{"compound": "non-crystalline TiO2 with 4.1 surface OH groups per square nanometer", "system": "reaction C4H10O3P* + H2 → BuPO3H2 + H* at a full inhibitor layer of butylphosphonic acid (bound by BuPO3H2 + OH* → PC4H10O3* + H2O; 3.4 per nm²), lateral cell area 1.46 nm², under 10 Pa of gas", "method": "transition-state theory on r2SCAN+rVV10", "remark": "this method missed its lab check on layers' densities and losses; one patch of a glass that a learned potential made", "Arrhenius activation energy of desorption of the gaseous product (250 °C) [eV]": 1.50, "log10 of the prefactor of desorption of the gaseous product in s⁻¹ (250 °C)": 20.7, "log10 of the rate constant of desorption of the gaseous product in s⁻¹ (250 °C)": 6.3}
{"compound": "hexagonal YCuPb", "space_group": "No. 186", "system": "structure optimized with r2SCAN", "method": "HSE06 + Boltzmann transport with a constant mean free path", "remark": "the same calculation in r2SCAN missed its lab check; the mean Hall coefficient's sign depends on the scattering that is assumed; so anisotropic that a polycrystal's value can lie far from the mean", "ordinary weak-field Hall coefficient at 295 K (negative if electron-like) (field along a) [×10⁻¹⁰ m³/C]": -31.2, "ordinary weak-field Hall coefficient at 295 K (negative if electron-like) (field along c) [×10⁻¹⁰ m³/C]": 3.52, "ordinary weak-field Hall coefficient at 295 K (negative if electron-like) (averaged over directions) [×10⁻¹⁰ m³/C]": -19.6}
{"compound": "(11-20)-oriented 180° domain wall in BN with the wurtzite structure", "system": "armchair polarity-inversion boundary at -4% biaxial strain across the c axis", "method": "HSE06 on r2SCAN+rVV10 geometries", "remark": "not checked against measurements; small changes of the gap are unreliable", "calculated band gap (of a single domain, on the supercell's k-mesh) [eV]": 6.1, "calculated band gap (with the walls, on the supercell's k-mesh) [eV]": 6.1, "valence band edge relative to a single domain's [eV]": -0.03, "conduction band edge relative to a single domain's [eV]": -0.03}
{"compound": "non-crystalline SiO2 with 4.1 surface OH groups per square nanometer", "system": "reaction O-H* + Ru(acac)2(CO)2 → O-Ru(acac)(CO)2* + Hacac (Ru(acac)2(CO)2 = bis(acetylacetonato)dicarbonylruthenium) at a full inhibitor layer of (dimethylamino)trimethylsilane (bound by SiMe3(NMe2) + H* → SiC3H9* + C2H7N; 2.8 per nm²), lateral cell area 1.45 nm², under 10 Pa of gas", "method": "transition-state theory on rev-vdW-DF2//r2SCAN+rVV10", "remark": "not checked against measurements; from a constrained structure, not a true saddle; one patch of a glass that a learned potential made; the slab has a lower form; with estimated vibrations", "log10 of the rate constant of the reaction from the adsorbed state in s⁻¹ (250 °C)": -29.6}
{"compound": "an interstitial O2 molecule in amorphous In-Ga-Zn oxide (In:Ga:Zn = 2:1:3)", "system": "at a site beside a void where it rests at charge 0 as a triplet O2 molecule, with O bonded to Zn at 2.32 Å, and O bonded to Zn at 2.35 Å", "method": "DFT (r2SCAN)", "remark": "a learned potential made the glass; not checked against measurements, and a related check on crystals missed; one site in one model; includes a lasting rearrangement of the glass", "transition level below conduction band (0/-2) [eV]": 0.64, "transition level below conduction band (0/-1) [eV]": 0.54}
{"compound": "P_Ni defect 1.6 Å beneath the Ni/Si-terminated (010) surface of NiSi", "system": "P relaxes to an off-site position, axes chosen so that b < a < c", "method": "BEEF-vdW on rescaled rev-vdW-DF2 geometries", "remark": "the same calculation in rev-vdW-DF2 missed its lab check on pure metals; a host atom moved far off its site; metastable, as the impurity lies over 1 eV lower away from the site", "substitution energy (P taken from gaseous PH3 minus 3/2 H2, Ni returned to ferromagnetic solid Ni) [eV]": 1.70, "segregation energy (from the like site 5.0 Å deep, negative if this site is favored) [eV]": -1.01}
{"compound": "gaseous SbEt2", "system": "name: diethylantimony", "method": "ωB97X-D3(BJ)", "Hirshfeld charge on the Sb atom [e]": 0.17, "Hirshfeld charge on each ethyl ligand [e]": -0.08, "Hirshfeld spin population on the Sb atom": 0.89, "Hirshfeld spin population on each ethyl ligand": 0.06}
{"compound": "the reaction CCCC* → CCC* + C* on Al/Ir-terminated IrAl(110)", "method": "harmonic transition-state theory on RPBE//rev-vdW-DF2", "log10 of the forward rate constant in s⁻¹ (200 °C)": -11.9, "log10 of the forward rate constant in s⁻¹ (300 °C)": -7.5, "log10 of the forward rate constant in s⁻¹ (400 °C)": -4.4, "log10 of the backward rate constant in s⁻¹ (300 °C, per site at unit coverages)": -0.2}
{"compound": "wz-Al0.75Sc0.25N with Si and compensating vacancies on 6.25% and 2.08% of the cation lattice sites, respectively", "system": "(0001) film, in-plane biaxial strain +1%, a single quasi-random Al32Sc12Si3N48 configuration", "method": "DFT-PBEsol", "remark": "not checked against measurements", "longitudinal sound speed along c at open circuit [km/s]": 8.71}
{"compound": "HfZrO4", "space_group": "Cmmm", "system": "interstitial P", "method": "r2SCAN with HSE06 band edges", "remark": "a lower state may be missing; the host's gap may be too narrow", "transition level above valence band (+3/-1) [eV]": 3.77, "transition level below conduction band (+3/-1) [eV]": 1.53}
{"compound": "an extra Cu atom in amorphous W2N", "system": "relaxed from the largest voids, mean over sites", "method": "DFT (r2SCAN)", "remark": "this method missed its lab check; a learned potential made the glass; other atoms move most in some hops; the glass settled further at some sites; a lower path may be missing; single hops understate the barrier to diffusion", "barrier of the easiest single hop [eV]": 1.01, "solution energy at the easiest hop's saddle (against bulk Cu) [eV]": 1.88}
{"compound": "Ta on Hf's site in a stack of monoclinic HfO2(001) between TaC(001) electrodes", "system": "3.3 Å from the electrode's outer plane at interface 1, in the monoclinic HfO2, at a site bonded to 1 C + 5 O, 7.5×10¹³ per cm²", "method": "hybrid DFT (HSE06)", "remark": "one site in one model; the defect moves or rebonds away from this site; includes another atom's leaving its site; includes a wider rearrangement of the stack; another form of the defect shifts it differently; only its sign was checked against measurements", "shift of the electron barrier (positive if the effective work function rises) [eV]": 0.74}
{"compound": "Mo(HI)NI2_ads → MoNI2_ads + HI_ads on Mo2N(001) (β phase, Mo/N surface termination)", "method": "optB88-vdW//rev-vdW-DF2", "remark": "the same calculation in rev-vdW-DF2 missed its lab check; a lower path, on which other bonds change too, may exist; only an estimate, as no saddle converged", "activation barrier from the adsorbed reactant [eV]": 0.68}
{"compound": "substitutional Cu at a lattice site 0.7 Å below the stepped Rh(211) surface", "method": "BEEF-vdW on rescaled rev-vdW-DF2 geometries", "remark": "the same calculation in rev-vdW-DF2 missed its lab check on pure metals", "substitution energy (Cu taken from solid Cu, Rh returned to solid Rh) [eV]": -0.10, "segregation energy (from the like site 4.5 Å deep, negative if this site is favored) [eV]": -0.46}
{"compound": "the gas-phase reaction Ru(vtms)(CO)4 → Ru(CO)4 + SiMe3(vinyl)", "system": "vtms: vinyltrimethylsilane", "method": "ωB97M-V//PBE0-D3(BJ)", "remark": "this method missed its lab check", "bond dissociation enthalpy at 298 K [kJ/mol]": 129.2, "Gibbs energy of reaction at 298 K and 1 bar [kJ/mol]": 71, "Gibbs energy of reaction at 500 K and 1 bar [kJ/mol]": 29, "Gibbs energy of reaction at 700 K and 1 bar [kJ/mol]": -12}
{"compound": "zinc blende SiGe", "space_group": "No. 216", "system": "Vac_Si-F_i complex, ordered alloy, total magnetic moment 1 μB for q = 0 and 2 μB for q = -1", "method": "hybrid DFT (HSE06)", "remark": "the same atoms are lower as another defect; the spin is unsure", "mass-weighted displacement ΔQ between the charge states (0/-1) [amu^½ Å]": 3.00, "largest displacement of an atom between the charge states (0/-1) [Å]": 0.15}
{"compound": "otherwise H-covered Si(001)-2×1", "system": "band of the antisymmetric Si-H stretch of SiH3 bonded to Si (2 modes per cell) at the reacting site after the step Si2H6(g) → Si2H5* + H* (at the two atoms of one dimer (bare Si and bare Ge)), 2.4 nm² cell", "method": "r2SCAN+rVV10", "remark": "the product may have lower forms", "mean length of the stretching bonds [Å]": 1.485, "Cartesian force constant between the bond's two atoms (along the bond) [eV/Å²]": 16.6}
{"compound": "the gas-phase dissociation RuH2F⁻ → RuH2 + F⁻", "method": "ωB97M-V//ωB97X-D3(BJ)", "remark": "not checked against measurements", "dissociation energy at 0 K [eV]": 2.93}
{"compound": "bare TiSi2 (C54) (001)", "system": "MoO2Cl2 adsorbed on a full inhibitor layer of ethanol (bound by EtOH → C2H5O* + H*; 5.1 per nm²), less one molecule per cell,, lateral cell area 1.57 nm², under 10 Pa of gas", "method": "transition-state theory on rev-vdW-DF2//r2SCAN+rVV10", "remark": "not checked against measurements; the slab has a lower form; with estimated vibrations", "log10 of the equilibrium fractional coverage by the intact molecule, ignoring reactions (400 °C)": -3.5}
{"compound": "reaction Mo(Cp)* → Mo* + (Cp)* on Mo(110) precovered with 10.7 O per nm²", "system": "1.12 nm² surface supercell", "method": "r2SCAN+rVV10//rev-vdW-DF2", "remark": "the same calculation in rev-vdW-DF2 missed its lab check on clean surfaces' barriers; the layer rearranges into a higher form than its reference, and a lower one may exist; the layer has a lower arrangement that the search missed; the saddle has no imaginary mode on a rigid slab; DFT didn't follow the whole path", "reverse activation barrier from the separately adsorbed products [eV]": 1.72}
{"compound": "fluorinated β-Ga2O3(010) with 11.6×10¹⁴ F/cm²", "system": "ligand transfer F* + AlCl(CH3)2 → CH3* + AlFCl(CH3), which hands CH3 to a top Ga atom (originally bonded to 3 F and 2 O; already with 1 CH3 in place of as many F), surface unit cell of 1.37 nm²", "method": "r2SCAN+rVV10", "remark": "the surface is metastable, as it has a lower form", "zero-point correction to the activation barrier (from the adsorbed state) [eV]": 0.02, "zero-point correction to the transition-state energy (relative to the separated reactants) [eV]": 0.09, "zero-point correction to the adsorption energy before reaction [eV]": 0.07}
{"compound": "gaseous ZnMe(SiH3)⁻", "system": "doublet, anion of: methyl(silyl)zinc", "method": "ωB97X-D3(BJ)", "remark": "the ion is at best metastable", "Zn-C distance [Å]": 2.027, "Zn-Si distance [Å]": 2.439, "C-Zn-Si angle [degrees]": 132}
{"compound": "[1-100]-tilt symmetric grain boundary on (33-65) in hcp-Ru", "method": "LAK + Landauer transport", "remark": "the same calculation in r2SCAN missed its lab check", "specific resistance [fΩ m²]": 0.550, "mean electron reflection probability [%]": 47.6, "Landauer conductance per area [×10¹⁵ S/m²]": 0.8664}
{"compound": "bare RuAl(110)", "system": "F atom (bonded to Si, and to Al of the surface; one of 2 alike) of intact adsorbed SiF4, coverage 1.00 per nm²", "method": "r2SCAN ΔSCF on r2SCAN+rVV10 geometries", "remark": "its lab check passed, but had no case like this; partly dissociated, with a bond stretched by over 18%; at best metastable, as a reacted form is lower", "core-level F 1s binding energy (from the Fermi level, calibrated to one measured line) [eV]": 684.83}
{"compound": "Mg-Si co-doped wurtzite GaN with 8.33% Mg and 8.33% Si on the cation sites", "system": "fully relaxed Ga40Mg4Si4N48 supercell, one special quasi-random structure", "method": "DFT (r2SCAN)", "remark": "not checked against measurements", "electromechanical coupling kt² [%]": 1.5}
{"compound": "hexagonal La2O3", "space_group": "No. 164", "system": "Nb_La", "method": "DD-RSH-CAM", "emission width at 300 K (hole capture at charge +1) [eV]": 0.77}
{"compound": "amorphous indium gallium zinc oxide with an atomic ratio of In:Ga:Zn = 2:1:1", "system": "O atom (neighbours Ga at 1.89 Å (which has 4 O), Ga at 1.91 Å (4 O), In at 2.17 Å (5 O); 3.03 Å from the defect) at an O vacancy (charge +1; the missing O was bonded to 3 In; nearest metals In at 1.8 Å, In at 2.1 Å, In at 2.3 Å, In at 3.1 Å and Ga at 3.3 Å)", "method": "LAK on r2SCAN geometries", "remark": "a learned potential made the glass; it may ionize in a larger cell; this form is never the stable one in HSE06", "net s spin on the atom (in its PAW sphere) [electrons]": 0.011, "net p spin on the atom (in its PAW sphere) [electrons]": 0.051}
{"compound": "one In atom adsorbed on the Ta-terminated side of a clean θ-TaN(0001) slab", "system": "unreacted on the surface", "method": "DFT-PBEsol", "remark": "the same calculation in r2SCAN+rVV10 missed its lab check", "binding energy against the free atom (positive if bound) [eV]": 3.33}
{"compound": "tetragonal BaNiSn3", "space_group": "No. 107", "system": "structure optimized with r2SCAN", "method": "LAK", "product ρλ of resistivity and mean free path (constant mean free path, along a) [×10⁻¹⁶ Ω m²]": 17.8, "product ρλ of resistivity and mean free path (constant mean free path, along c) [×10⁻¹⁶ Ω m²]": 26.3, "product ρλ of resistivity and mean free path (constant mean free path, from the conductivity's mean over directions) [×10⁻¹⁶ Ω m²]": 19.9}
{"compound": "free pair of neutral sulfur atoms", "system": "lowest state identified, spin-unrestricted SCF", "method": "scalar-relativistic r2SCAN", "expectation value of S² (1.6 Å apart)": 2.01, "expectation value of S² (1.8 Å apart)": 2.01}
{"compound": "interstitial carbon close to the interface of SiO2 with the (1-100) face of 4H-SiC", "system": "1.1 Å into the amorphous SiO2 from interface 1, bonded to 1 C + 1 O at charge +2, bonded to 1 O + 2 Si at charge -2", "method": "HISS", "remark": "one site in one model; the same calculation in HSE06 missed its lab check", "transition level above valence band of 4H-SiC (+1/0) [eV]": 1.88}
{"compound": "V_O + S near the interface of a-HfO2 on a-In3GaZn2O8", "system": "0.1 Å deep in a-HfO2, measured from interface 1", "method": "HISS", "remark": "one site in one model; a metastable level in HSE06; includes a wider rearrangement of the stack; the same calculation in HSE06 missed its lab check", "transition level above valence band of amorphous In3GaZn2O8 (+3/+2) [eV]": 1.66}